crystal; space group; system; functional; remark; defect–defect interaction energy (negative if attractive) [eV]
La6Sc3Pd2Ir10Sb9; C222; close pair; r²SCAN+SOC; doubtful: it includes the strain energy of another functional's geometry; -0.043
Pb6Sn2Se2AsTe5; R3m; middle pair; TM; doubtful: it includes the strain energy of another functional's geometry; 0.170